Calculated properties

Compound  System  Functional  Remark  min. Si-Co bond distance [angstrom]  Longest Si–Co bond length [angstrom]  r(Si-Si) [angstrom]  Silicon–zirconium bond distance to the adsorbate [angstrom]
bare CoSi2(111), ending in a Si-Co-Si trilayer  surface Si atom (bonded to 4 Co and 2 Si, and to Zr of the adsorbate; 1.5 Å below the adsorbate-free surface's top heavy atom) beside reacted ZrCl4 (split into Cl3Zr (on Co and Si) and Cl (on Co and Si)), coverage 0.91 per nm²  r2SCAN+rVV10  other products may be lower  2.24  2.30  2.56  3.07